First-principles data

Task: estimate the detailed balance with unit sticking on rev-vdW-DF2 result for the BH3 adsorbate on Mo(111) (remark: this method missed its lab check on binding energies).
Answer: common logarithm of the desorption rate coefficient k_des in s⁻¹ at 200 °C -13.5, common logarithm of the desorption rate coefficient k_des in s⁻¹ at 300 °C -8.2 and common logarithm of the desorption rate coefficient k_des in s⁻¹ at 400 °C -4.6

Task: estimate the detailed balance with unit sticking on r2SCAN+rVV10//rev-vdW-DF2 result for the CH3OH adsorbate on Ru(10-11) (remark: the same calculation in rev-vdW-DF2 missed its lab check on binding energies).
Answer: common logarithm of the desorption rate coefficient k_des in s⁻¹ at 200 °C 6.3, common logarithm of the desorption rate coefficient k_des in s⁻¹ at 300 °C 7.9 and common logarithm of the desorption rate coefficient k_des in s⁻¹ at 400 °C 9.0

Q: What does detailed balance with unit sticking on optB88-vdW//rev-vdW-DF2 give for CH2CHCCH on (110)-oriented tetragonal MoSi2 with a mixed Mo/Si terminating layer (remark: the same calculation in rev-vdW-DF2 missed its lab check on binding energies)?
A: The common logarithm of the desorption rate coefficient k_des in s⁻¹ at 200 °C is -14.1, the common logarithm of the desorption rate coefficient k_des in s⁻¹ at 300 °C is -8.2 and the common logarithm of the desorption rate coefficient k_des in s⁻¹ at 400 °C is -4.0.

Q: What does detailed balance with unit sticking on r2SCAN+rVV10//rev-vdW-DF2 give for SiI2 adsorbed on Ni/Si-terminated NiSi(111) (remark: the same calculation in rev-vdW-DF2 missed its lab check on binding energies; the surface itself rearranges; a bond is so stretched that an adsorbate may be little more than its pieces; some starts fell apart, so it may be short-lived)?
A: The common logarithm of the desorption rate coefficient k_des in s⁻¹ at 200 °C is -17.2, the common logarithm of the desorption rate coefficient k_des in s⁻¹ at 300 °C is -11.2 and the common logarithm of the desorption rate coefficient k_des in s⁻¹ at 400 °C is -7.0.

Q: What does detailed balance with unit sticking on optB88-vdW//rev-vdW-DF2 give for SiI4 adsorbed on the silicon-terminated (021) face of the C49 polymorph of TiSi2 (a axis shortest, b axis longest) (remark: the same calculation in rev-vdW-DF2 missed its lab check on binding energies; some starts fell apart, so it may be short-lived)?
A: The common logarithm of the desorption rate coefficient k_des in s⁻¹ at 200 °C is 9.5, the common logarithm of the desorption rate coefficient k_des in s⁻¹ at 300 °C is 10.8 and the common logarithm of the desorption rate coefficient k_des in s⁻¹ at 400 °C is 11.6.

Task: estimate the detailed balance with unit sticking on optB88-vdW//rev-vdW-DF2 result for the SiHCl3 adsorbate on Rh(111) (remark: the same calculation in rev-vdW-DF2 missed its lab check on binding energies; some starts fell apart, so it may be short-lived).
Answer: common logarithm of the desorption rate coefficient k_des in s⁻¹ at 200 °C 9.6, common logarithm of the desorption rate coefficient k_des in s⁻¹ at 300 °C 10.6 and common logarithm of the desorption rate coefficient k_des in s⁻¹ at 400 °C 11.2